Simulation summary

[DFT (r2SCAN)] ordered Hf₁.₅Zr₀.₅O (C2/m): formation energy = -1.90 eV/atom
[HSE06+D3(BJ)] C9H3F2NO2S (C2/c): formation energy = -0.30 eV/atom
[DFT (LDA)] IrTiGe (P6̄m2): formation energy = -0.75 eV/atom
[DFT (LDA)] Zn2Si2P3Sb (C2): formation energy = -0.14 eV/atom